Q: What does rev-vdW-DF2//r2SCAN+rVV10 give for a neutral Pb atom on Si's site in Si(001)-2×1, clean, simulated with four surface dimers per cell (1.18 nm² cell) (remark: r2SCAN+rVV10 missed its lab check)?
A: The segregation energy from the ninth to the top atomic layer, negative if favourable is -1.82 eV, the E<sub>seg</sub>(9→2), negative = favourable is -0.62 eV, the segregation energy from the ninth to the third atomic layer (between the dimer rows), negative if favourable is -0.43 eV, the E<sub>seg</sub>(9→3), site below a dimer row, negative = favourable is -0.27 eV, the layer-9-to-layer-4 segregation energy, inter-row position, negative values favour segregation is -0.28 eV and the energy of the atom in the fourth layer under a dimer row relative to the ninth layer is 0.06 eV.

Q: What does r2SCAN on r2SCAN+rVV10 geometries give for a P atom (bonded to 3 Cl, and to Co of the surface) of intact adsorbed PCl3 on pristine CoSi<sub>2</sub>(111) terminated by a complete Si–Co–Si triple layer (coverage 0.91 per nm²) (remark: at best metastable, as a reacted form is lower)?
A: The Bader charge on P in the ground state is 1.51 e, the Q<sub>Bader</sub> of P (final state, incl. core-hole charge) is 0.56 e and the adsorbate's uptake of Bader electrons in response to core ionisation (overstates the charge transfer) is 1.02.